Calculated properties

Ni$_3$GeSi$_2$ (No. 11), neutral Ge-on-Ni antisite defect ($\mathrm{Ge_{Ni}}$) (next to 1 Ge, 4 Ni and 5 Si), 24-atom supercell
functional: DFT (r2SCAN)
average nearest-neighbor outward relaxation at the defect site: 0.066 Å
maximum host-atom displacement: 0.194 Å